{"formula": "hafnium disulphide (HfS₂)", "case": "sheet, lattice fixed to that of PtS₂", "xc": "HSE06@PBE", "conduction band minimum below the vacuum level [eV]": 4.85}
{"formula": "orthorhombic ordered Si₀.₅Ge₀.₅", "sg": "Ama2", "case": "under uniaxial strain of -1.6% in the [100] direction", "xc": "Tersoff (force field)", "atomic volume [Å³/atom]": 21.1}
{"formula": "WMoS4", "case": "sheet", "xc": "LAK", "conduction band minimum below the vacuum level [eV]": 4.05}
{"formula": "hexagonal TiMoN₂", "sg": "P6̄", "case": "under uniaxial strain of -1% in the [112̄0] direction", "xc": "r2SCAN meta-GGA", "atomic volume [Å³/atom]": 10.5}
{"formula": "tetragonal Pb₃STe₂", "sg": "I4/mmm", "xc": "PET-MAD-S 1.6 (machine-learned potential)", "E_f [eV atom⁻¹]": -0.54}
{"formula": "monoclinic TaW₂Mo", "sg": "P2/m", "case": "under uniaxial strain of -1% in the [010] direction", "xc": "DFT (PBE)", "atomic volume [Å³/atom]": 16.3}
{"formula": "rhombohedral PbCdZrTe₄", "sg": "R3m", "xc": "DFT (PBEsol)", "electronic density of states near the Fermi level (within about 0.2 eV) [states/eV per atom]": 0.351}
{"formula": "rhombohedral ordered GaP₀.₆As₀.₄", "sg": "R3m", "xc": "GFN1-xTB (tight binding)", "atomic volume [Å³/atom]": 23.1}
{"formula": "Ti2ZrVSe8", "sg": "P-3m1", "xc": "rVV10", "calculated VBM–CBM gap [eV]": 0.00}
{"formula": "HfZrSnO6", "sg": "P3m1", "xc": "DFT (PBE)", "CBM effective mass [m_0]": 0.68}
{"formula": "trigonal ordered SnS₀.₂₅Se₁.₂₅Te₀.₅", "sg": "P3m1", "case": "+3% equibiaxial strain in (0001), other strain components zero", "xc": "PBE+D3(BJ)", "remark": "doubtful", "E_strained − E_unstrained [meV/atom]": 14.06}
{"formula": "trigonal Au₄CuAgSn₆", "sg": "P3m1", "xc": "DFT (PBEsol)", "unit-cell parameter a [Å]": 4.298, "c-axis lattice parameter [Å]": 16.32, "crystal density [g/cm^3]": 10.63, "average distance from each atom to its closest neighbor [Å]": 2.744}
{"formula": "beta-iron monoboride", "sg": "Pnma", "case": "+1.2% (100) biaxial strain", "xc": "DFT (PBE)", "d_max from Fe to its first coordination shell [Å]": 2.175, "ε_⊥ (normal to the (100) plane) [%]": -1.397}
{"formula": "cubic Ru₃Si", "sg": "Fm3̄m", "case": "lattice fixed to that of Fe₃Si", "xc": "DFT (PBEsol)", "remark": "doubtful", "electronic density of states near the Fermi level (within about 0.2 eV) [states/eV per atom]": 1.284}
{"formula": "Bi2FeAlO6", "sg": "R3", "case": "+1.5% biaxial strain in the (0001) plane", "xc": "MACE-MPA-0 (machine-learned potential)", "E_strained − E_unstrained [meV/atom]": 5.185, "avg. in-plane stress (+ = tension) [GPa]": 4.417}
{"formula": "orthorhombic Ba₂YTaF₁₂", "sg": "C222", "case": "ε = +2% along [010], all other strain components zero", "xc": "AM05", "remark": "doubtful", "hole effective mass m_h* harmonically averaged over directions [m_0]": 5.736}